First-principles data

Crystal, Space group, Method, Formation energy [eV/atom]
Zr2Fe3Al, P63/mmc, DFT-r2SCAN, -0.31
NpRuGa2, P21/m, DFT-r2SCAN, -0.55
SrCu4Sn2, I4/mcm, DFT-r2SCAN, -0.23
PbMg24Zn4Ni3O32, I4/mmm, r2SCAN+U, -2.59
NbO(PO4), P4/nmm, DFT-HSE06, -2.58
Ba2Ni, C2/m, DFT-r2SCAN, 0.02
In4GeAs2S, I-4, r2SCAN+rVV10, -0.33
MnPt2Se6, C2/m, r2SCAN+rVV10, -0.50
CsAuSnTe3, C2/m, r2SCAN+rVV10, -0.50
NaSb5O8, P-1, DFT-HSE06, -1.35
LaMg2Sb2, P-3m1, r2SCAN+rVV10, -0.85
HgGaSbTe, R3m, DFT-r2SCAN, -0.21
ZnMnSnO4, P4122, r2SCAN+U, -1.90
Hg2Cd3SeS4, I-4m2, r2SCAN+rVV10, -0.55
SiPN3, Cc, DFT-HSE06, -0.74
Co3Ge2, R-3m, DFT-r2SCAN, -0.03
K2U3Te4O18, P-1, DFT-HSE06, -2.20
Zn2SeS, P-4m2, DFT-PBEsol, -0.74
Ca4Ti3SnSi4O20, P-1, DFT-HSE06, -3.03
CaGa2P2, P63/mmc, DFT-r2SCAN, -0.81
TaPd6In, P4/mmm, DFT-r2SCAN, -0.54
BaTiN2, P4/nmm, DFT-r2SCAN, -1.53
Sr4Pd3Zn, Pmm2, r2SCAN+rVV10, -0.51
SiAsN3, P21, r2SCAN+rVV10, -0.27
Ti2VMo2, I4/mmm, DFT-r2SCAN, -0.03
PbFeGe3O7(OH)2·H2O, P21/m, r2SCAN+U, -1.59
HoRuSi2, P21/m, DFT-r2SCAN, -0.89
OsCd8Ge7P16, I-4, r2SCANh, -0.15
Tb2Ir2Hg, C2/c, DFT-PBEsol, -0.66
Rb2CeO3, C2/m, DFT-r2SCAN, -2.56
Fe2Al3, I4/mmm, DFT-PBEsol, -0.35
ErCu3Ni4O12, Im-3, DFT-r2SCAN, -1.31